Q: What does PET-MAD-S 1.6 (machine-learned potential) give for InGaAs2 (Pmc21)?
A: The V/N is 25.6 Å³ per atom.